DFT results

free-standing (-111) slab of monoclinic (P21/c) ZrO2 with 5 cation layers, NH groups replacing surface oxygen one for one, 2 per 44 Å² on each face
functional: PBEsol on r²SCAN+rVV10 geometries
remark: not checked against measurements
surface energy per unit area (mean of both faces, relative to the crystal and free NH3 and H2O at 0 K): 1.73 J/m²
E − E_ref (ref.: bulk monoclinic P21/c with isolated NH3 and H2O at 0 K): 480.3 meV per cation
surface functionalization energy per O replaced by NH (from the bare film, reactant NH3, byproduct H2O, negative if downhill): 0.903 eV

amorphous mixed oxide of indium, gallium and zinc in the atomic proportions 1:2:1, O atom (bonded to 2 Ga and 1 Zn; 2.93 Å from the defect) at interstitial H (charge -1; as H on metal; nearest metals Ga at 1.5 Å, Ga at 2.7 Å, In at 2.8 Å, Ga at 3.0 Å and Ga at 3.0 Å)
functional: DFT-r2SCAN
remark: not checked against measurements; a learned potential made the glass; usually not the lowest form at this charge; includes a lasting rearrangement of the glass; without the cell's charged background, about 0.2 eV higher per unit of positive charge; with the core hole its sign may differ
initial-state contribution to the O 1s binding energy shift from the average over O atoms in the defect-free film: -0.09 eV
defect-induced initial-state shift in the O 1s binding energy of the same atom: 0.05 eV

one Pt atom on free-standing monolayer 1T-TiS2 with two S vacancies, one in each face and as close as they can be
functional: rev-vdW-DF2 on r²SCAN+rVV10 geometries
remark: not checked against measurements; the empty opening is metastable
Eb for penetration through the sheet, from the landing site: 0.82 eV

the gas-phase dissociative ionization e⁻ + SiClBrI2 → SiClBrI⁺ + I + 2 e⁻
functional: ωB97M-V//ωB97X-D3(BJ)
remark: not checked against measurements
thermodynamic energy threshold E_thr at 0 K: 10.39 eV

Si–O bond cleavage in Si(OH)F2-OSiH3 (SiO2 cluster model) by HF with HCl in aqueous solution, extra explicit H2O: 3, etchant: 1 mol/L, preassociated, mechanism: associative
functional: PBE0-D3(BJ)/SMD//B3LYP-D4
remark: this method missed its lab check; the change with temperature is unreliable
log10 of the per-bond transition state theory rate in s⁻¹ at 80 °C with 1 M preformed etchant complex: 3.7

reaction TiCpCl* → TiCl* + (Cp)* on Al-terminated γ-TiAl(110)
functional: harmonic transition-state theory on RPBE//rev-vdW-DF2
remark: may include the slab's own magnetism; the saddle has no imaginary mode on a rigid slab
log10 k_fwd (s⁻¹) at 200 °C: -3.7
log10 k_fwd (s⁻¹) at 300 °C: -0.7
log10 k_fwd (s⁻¹) at 400 °C: 1.4

gas-phase fragmentation reaction [P(SH)3]⁺ → [SH]⁺ + P(SH)2
functional: ωB97M-V//ωB97X-D3(BJ)
remark: not checked against measurements
dissociation energy at 0 K: 4.56 eV

HCN adsorbed on IrAl(110) exposing both Al and Ir atoms
functional: RPBE//rev-vdW-DF2
remark: the same calculation in rev-vdW-DF2 missed its lab check
E_ads (negative if bound): -0.50 eV
E_f [CH4(g)/NH3(g)/H2(g) reference]: 2.70 eV